Calculated properties

DD-r2SCAN gives C on As's site next to O on As's site in zinc-blende AlAs [F-43m] (in its lowest form at each charge) (remark: the pair may not be bound; not checked against measurements) a lowest principal value of the elastic dipole (positive if it expands the crystal) (charge -2, Fermi level at the valence band top) of -31.4 eV, a middle principal value of the elastic dipole (positive if it expands the crystal) (charge -2, Fermi level at the valence band top) of -28.2 eV and a highest principal value of the elastic dipole (positive if it expands the crystal) (charge -2, Fermi level at the valence band top) of -14.8 eV.